First-principles data

| Compound | Space group | Method | Result |
|---|---|---|---|
| MgYRh₂Ga₂ | P3̄m1 | PBEsol | volume 17.2 Å³/atom |
| AgAu2CuIn2 | P3m1 | r2SCAN | mean density of states in a window of roughly ±0.2 eV centred on E_F 0.247 states/eV per atom |
| HfTiFe₃Sb₂ | R3m | PBEsol | hole effective mass m_h* harmonically averaged over directions 0.642 m0; median energy of optical excitations 2.043 eV |
| SrAg₂Te₂ | I4/mmm | r2SCAN | longitudinal wave velocity of the polycrystalline aggregate 3.093 km/s; S-wave velocity of the polycrystalline material 1.432 km/s; Θ_D (elastic) 158.4 K |